{"formula": "interphase boundary between Ag and Ir", "xc": "r2SCAN meta-GGA", "interface energy [J/m2]": 1.07, "W_sep [J/m2]": 2.36}
{"formula": "Au on AlP(001)", "xc": "r2SCAN meta-GGA", "interface energy per unit area [J/m2]": 0.507}
{"formula": "NiSi on GaP(110)", "xc": "r2SCAN meta-GGA", "interface energy per unit area [J/m2]": 1.41}
{"formula": "interface between Au and CdZnTe2(001)", "xc": "r2SCAN meta-GGA", "interface energy per unit area [J/m2]": 0.626}
{"formula": "interface between ScGe and Ge(111)", "xc": "r2SCAN meta-GGA", "interface energy per unit area [J/m2]": 0.892}
{"formula": "interface between HfGe2 and InP(110)", "xc": "r2SCAN meta-GGA", "interface energy per unit area [J/m2]": 0.553}
{"formula": "TiSi on SiGe(001)", "xc": "r2SCAN meta-GGA", "interface energy per unit area [J/m2]": 1.55}
{"formula": "interface between Ti and SiGe(100)", "xc": "r2SCAN meta-GGA", "interface energy per unit area [J/m2]": -1.18}
{"formula": "interface between Rh and Cd2SeTe(110)", "xc": "r2SCAN meta-GGA", "interface energy per unit area [J/m2]": 0.916}
{"formula": "interface between Pb and AlP(110)", "xc": "r2SCAN meta-GGA", "interface energy per unit area [J/m2]": 0.887}
{"formula": "interface between Ru2Si and Cd2SeTe(110)", "xc": "r2SCAN meta-GGA", "interface energy per unit area [J/m2]": 1.33}
{"formula": "TiGe2 on GaP(001)", "xc": "r2SCAN meta-GGA", "interface energy per unit area [J/m2]": 0.892}
{"formula": "interface between YAs and SiGe(100)", "xc": "r2SCAN meta-GGA", "interface energy per unit area [J/m2]": 1.02}
{"formula": "interface between TaGe2 and BeTe(110)", "xc": "r2SCAN meta-GGA", "interface energy per unit area [J/m2]": 1.08}
{"formula": "interface between Ti3SiC2 and GaAs(100)", "xc": "r2SCAN meta-GGA", "interface energy per unit area [J/m2]": -0.632}
{"formula": "interface between Pt2Ge and GaAs(110)", "xc": "r2SCAN meta-GGA", "interface energy per unit area [J/m2]": 0.553}
{"formula": "interface between Zr3Si2 and Ge(111)", "xc": "r2SCAN meta-GGA", "interface energy per unit area [J/m2]": 0.142}
{"formula": "interface between Sr5Ge3 and Si(110)", "xc": "r2SCAN meta-GGA", "interface energy per unit area [J/m2]": 0.668}
{"formula": "Y3Si5 on Si(111), with segregated Mo", "xc": "r2SCAN meta-GGA", "interface energy per unit area [J/m2]": 0.652}
{"formula": "interface between Sn and SiGe(110)", "xc": "r2SCAN meta-GGA", "interface energy per unit area [J/m2]": 0.559}
{"formula": "interface between PtSi and InAs(110)", "xc": "r2SCAN meta-GGA", "interface energy per unit area [J/m2]": 0.646}
{"formula": "NiSb on Ga2AsP(001)", "xc": "r2SCAN meta-GGA", "interface energy per unit area [J/m2]": 0.927}
{"formula": "interface between Na and Si(100)", "xc": "r2SCAN meta-GGA", "interface energy per unit area [J/m2]": 0.353}
{"formula": "RuO2 on ZnTe(110)", "xc": "r2SCAN meta-GGA", "interface energy per unit area [J/m2]": -0.0389}